Computed values

* adsorbed HfCl$_4$ on Si(111):H with every surface Si site bearing one H, 0.87 intact molecules per nm²: ωB97M-V//r²SCAN+rVV10 (remark: not checked against measurements) adsorption energy, negative when adsorption is favourable -0.44 eV
* dissociative electron capture by gaseous Ti(O)H to give TiO + H⁻: PBE0-D3(BJ)//ωB97X-D3(BJ) (remark: not checked against measurements) minimum energy thermochemically required for the reaction at 0 K 1.80 eV
* *CH$_3$CCH$_2$ → *CH$_3$CCH + *H on the Ni/Si-terminated NiSi(111) facet: r²SCAN+rVV10//rev-vdW-DF2 (remark: not checked against measurements) reaction energy with each species adsorbed separately 0.06 eV
* clean Cu(111) surface, reaction C6H13S* → C6H13* + S* at a full inhibitor layer of hexanethiol (bound by HexSH → C6H13S* + ½ H2; 6.1 per nm²), surface cell area 1.48 nm²: transition-state theory on rev-vdW-DF2//r²SCAN+rVV10 (remark: r2SCAN+rVV10 missed its lab check on layers' densities and losses; the products may lie far above their lowest places) lg(k$_{rev}$/s⁻¹), T = 250 °C 12.2